Simulation summary

| compound | symmetry | system | method | remark | result |
|---|---|---|---|---|---|
| La₆P₅S | C2/m | (010) slab, slab thickness = 12.6 Å | r2SCAN+D4 | - | density of states within about 0.2 eV of the Fermi level 0.276 states/eV per atom |
| Pt₅TiMg₄ | P4/mmm | (110) slab, slab thickness = 8.3 Å | DFT-PBEsol | - | density of states within about 0.2 eV of the Fermi level 0.505 states/eV per atom |
| HfTiCu | P4/nmm | (110) surface, 10.8 Å film | DFT-PBEsol | - | density of states within about 0.2 eV of the Fermi level 1.085 states/eV per atom |
| AlAg₅ | - | (10-10) slab, thickness ≈ 9 Å, indexed as {11-20} in the underlying hexagonal cell, Cu substituted for the outermost Ag | DFT-PBEsol | doubtful | density of states within about 0.2 eV of the Fermi level 0.352 states/eV per atom |
| Zn₄Rh₅Si | P4/mmm | (101) slab, slab thickness = 11.6 Å | HISS | - | density of states within about 0.2 eV of the Fermi level 0.270 states/eV per atom |
| GaPd₈Te₂ | P-1 | (100) slab, slab thickness = 8.1 Å | DFT (r2SCAN) | - | density of states within about 0.2 eV of the Fermi level 0.519 states/eV per atom |
| RhMg₂ | Cmcm | (010) slab, slab thickness = 13.6 Å | hybrid DFT (HSE06) | - | density of states within about 0.2 eV of the Fermi level 0.237 states/eV per atom |
| GaAuZr₄N₂ | P-6m2 | - | hybrid DFT (HSE06) | - | density of states within about 0.2 eV of the Fermi level 0.314 states/eV per atom |
| InCoTiHf | P4mm | - | vdW-DF2 | - | density of states within about 0.2 eV of the Fermi level 1.181 states/eV per atom; mean Fermi velocity 2.009 10⁵ m/s; spin polarisation near the Fermi level 4.94 %; largest spin moment on one atom 0.660 μB |
| VNi3 | Pmmn | - | SOGGA | - | density of states within about 0.2 eV of the Fermi level 0.827 states/eV per atom |
| CuRh₄Sc₃ | R-3m | (10-10) slab, slab thickness = 5.1 Å | hybrid DFT (HSE06) | - | density of states within about 0.2 eV of the Fermi level 0.316 states/eV per atom |
| Ir₃FeRu | C2/m | (100) slab, slab thickness = 9.7 Å | DFT-PBEsol | - | density of states within about 0.2 eV of the Fermi level 1.170 states/eV per atom; spin polarisation near the Fermi level -1.18 %; largest spin moment on one atom 2.550 μB |
| BiSnIn | P3m1 | (11-20) slab, slab thickness = 5.1 Å | HSE12s | - | density of states within about 0.2 eV of the Fermi level 0.184 states/eV per atom |
| Pd₈Cr | I4/mmm | (100) slab, slab thickness = 8.2 Å | DFT-PBEsol | not the ground state | density of states within about 0.2 eV of the Fermi level 1.769 states/eV per atom; spin polarisation near the Fermi level 35.74 %; largest spin moment on one atom 2.724 μB |
| HfTe₄ | P4/mcc | (110) slab, slab thickness = 13.8 Å | DFT-PBEsol | - | density of states within about 0.2 eV of the Fermi level 0.278 states/eV per atom |
| InAuSc | P6₃/mmc | (10-10) slab, slab thickness = 16.5 Å | hybrid DFT (HSE06) | - | density of states within about 0.2 eV of the Fermi level 0.477 states/eV per atom |